First-principles data

| crystal | symmetry | theory | result | observed |
|---|---|---|---|---|
| NiP2 | Pnma | DFT (r2SCAN) | crystal density 4.49 g/cm3; cohesive energy E$_{c}$ 4.18 eV atom⁻¹; density of states at the Fermi level 0.05 per eV per atom | NiP2 (C2/c): density = 4.62 g/cm³ |
| WOF2 | Ima2 | r2SCAN+rVV10 | E$_{f}$ -2.33 eV atom⁻¹ | - |
| Mn$_{2}$Pt$_{2}$Al | #139 | DFT (r2SCAN) | maximum atomic magnetic moment μ$_{max}$ 3.89 μ_B; μ_0M_s 0.00 T; spin polarization ratio at the Fermi energy (absolute value) 0.0 %; magnetic energy difference ΔE = E$_{other}$ − E$_{FM}$ (lowest-energy other order) -329 meV per magnetic atom | - |
| tr3-calcium disilicide | - | r2SCAN+rVV10 | crystal density 2.39 g/cm3; energy above the convex hull of competing phases -13 meV per atom; cohesive energy E$_{c}$ 4.39 eV atom⁻¹; density of states at the Fermi level 0.22 per eV per atom | CaSi2 (C12, R-3m): density = 2.5 g/cm³ |
| Li7Mg3Si2 | P-3m1 | hybrid DFT (HSE06) | crystal density 1.44 g/cm3; energy above the convex hull of competing phases 82 meV per atom | - |
| BiMnO2Cl | Cm | r2SCAN+rVV10 | magnetization M 0.00 Bohr magnetons per atom | - |
| NaLi$_{2}$FeAs$_{2}$ | #122 | DFT (r2SCAN) | volume per atom 19.1 Å³ per atom | - |
| Ga$_{2}$Si$_{2}$Te$_{5}$ | #216 | DFT-PBE | crystal density 2.79 g/cm3; energy above the convex hull of competing phases 46 meV per atom; cohesive energy E$_{c}$ 3.09 eV atom⁻¹ | - |
| V$_{2}$Ni$_{21}$B$_{6}$ | #225 | DFT (r2SCAN) | volume per atom 9.5 Å³ per atom | - |
| ST12 germanium | - | DFT (r2SCAN) | theoretical min. direct gap 0.72 eV | - |
| Li$_{7}$Mn$_{2}$O$_{9}$ | #8 | r2SCAN+U | magnetization M 0.17 Bohr magnetons per atom | - |
| YCoGa | Pnma | DFT (r2SCAN) | E$_{f}$ -0.46 eV atom⁻¹ | - |
| CoMn$_{2}$F$_{6}$ | #162 | r2SCAN+U | theoretical min. direct gap 3.45 eV | - |
| PdTa$_{2}$Se$_{6}$ | #12 | optB86b-vdW | volume per atom 22.2 Å³ per atom | - |
| BaGd$_{2}$PtO$_{5}$ | #127 | DFT-PBE | E$_{f}$ -2.63 eV atom⁻¹ | - |
| As$_{2}$SeS$_{2}$ | #8 | r2SCAN+rVV10 | magnetization M 0.00 Bohr magnetons per atom | - |